Simulation summary

| Crystal | System | Theory | Remark | Result |
|---|---|---|---|---|
| amorphous HfO2 film surface with an areal OH density of 6.7/nm² | reaction O-H* + Ti(NMe2)4 → O-Ti(NMe2)3* + HNMe2 (Ti(NMe2)4 = tetrakis(dimethylamido)titanium), supercell area of 1.19 nm² | rev-vdW-DF2//r²SCAN+rVV10 | r2SCAN+rVV10 missed its lab check on barriers; one patch of a glass that a learned potential made; other bonds change too | transition-state energy (relative to the separated reactants) -1.29 eV |
| CF2 adsorbed at the bare (100) face of cubic TaN, distorted | undissociated, 0.65 molecules/nm² | RPA@PBEsol//r²SCAN+rVV10 | not checked against measurements; the thin slab distorts; the surface is metastable, as it has a lower form; at best metastable, as a reacted form is lower in r2SCAN+rVV10 | adsorption energy (negative if bound) -1.90 eV |
| a-Si3N4 surface bearing 4.3 NH2 groups and 4.3 NH groups per nm² | tetrakis(dimethylamido)molybdenum adsorbed on a full inhibitor layer of acetic acid (bound by AcOH + NH2* → C2H3O2* + NH3; 4.3 per nm²), less one molecule per cell,, 1.16 nm² supercell, gas pressure 10 Pa | transition-state theory on rev-vdW-DF2//r²SCAN+rVV10 | not checked against measurements; one patch of a glass that a learned potential made; the slab has a lower form; with estimated vibrations | log10 of the equilibrium fractional coverage by the intact molecule, ignoring reactions (250 °C) -9.1 |
| initially bare Si(100), with buckled dimers (p(2×2)), after adding 13.5 F per nm² | one impact of a neutral 50 eV Ar atom, incident at 75° from the normal, on a line that passes 1.42 Å from F 0.9 Å above the top and 1.69 Å from F 0.3 Å above the top, slab at 0 K, at the moment of the greatest force on the projectile | r²SCAN+rVV10 on r²SCAN geometries | not checked against measurements; one trajectory, not a mean | potential energy (relative to the slab at rest and the projectile far away) 4.06 eV |